r2SCAN+rVV10 run on triclinic ZnGeF₄ (P-1, no. 2) (remark: without LO-TO splitting) finished: highest-frequency Γ mode without LO–TO splitting = 549 cm⁻¹
r2SCAN+rVV10 run on orthorhombic LiNO₃·3H₂O (Cmcm, no. 63) (remark: has imaginary modes; without LO-TO splitting) finished: highest-frequency Γ mode without LO–TO splitting = 3676 cm⁻¹
r2SCAN+rVV10 run on monoclinic Ba₂Ag₂Se₃ (C2/m, no. 12) (remark: without LO-TO splitting) finished: highest-frequency Γ mode without LO–TO splitting = 172 cm⁻¹
r2SCAN meta-GGA run on BaZr(BO3)2 (R-3c) (remark: without LO-TO splitting) finished: highest-frequency Γ mode without LO–TO splitting = 1253 cm⁻¹
r2SCAN meta-GGA run on triclinic ordered In₀.₂₅Ga₁.₇₅O₃ (P-1, no. 2) (remark: without LO-TO splitting) finished: highest-frequency Γ mode without LO–TO splitting = 760 cm⁻¹
r2SCAN meta-GGA run on monoclinic La₄Al₂O₉ (P2₁/c, no. 14) (remark: without LO-TO splitting) finished: highest-frequency Γ mode without LO–TO splitting = 871 cm⁻¹
r2SCAN meta-GGA run on Na3LiZnTeO6 (C2) (remark: without LO-TO splitting) finished: highest-frequency Γ mode without LO–TO splitting = 655 cm⁻¹
r2SCAN meta-GGA run on orthorhombic LaRhS₃ (Pnma, no. 62) (remark: without LO-TO splitting) finished: highest-frequency Γ mode without LO–TO splitting = 343 cm⁻¹
r2SCAN meta-GGA run on orthorhombic barium zincate (Pna2₁, no. 33) (remark: has imaginary modes; without LO-TO splitting) finished: highest-frequency Γ mode without LO–TO splitting = 592 cm⁻¹
r2SCAN+rVV10 run on tetragonal Ba₂HfTe₂S₂ (I4/mmm, no. 139) (remark: without LO-TO splitting) finished: highest-frequency Γ mode without LO–TO splitting = 320 cm⁻¹
r2SCAN meta-GGA run on cubic Rb₂Sr₂(CO₃)₃ (I2₁3, no. 199) (remark: without LO-TO splitting) finished: highest-frequency Γ mode without LO–TO splitting = 1503 cm⁻¹
r2SCAN+U run on monoclinic Bi₂NiInO₆ (Pc, no. 7) (remark: without LO-TO splitting) finished: highest-frequency Γ mode without LO–TO splitting = 552 cm⁻¹